[r2SCAN meta-GGA] Al2 Bi1 Ga5 O12 (R3, rhombohedral): calculated smallest direct gap = 3.062 eV
[HSE06@PBE] Ge1 O8 Si2 Sn1 (C2, monoclinic), uniaxially strained by -1.6% along [100]: calculated smallest direct gap = 5.343 eV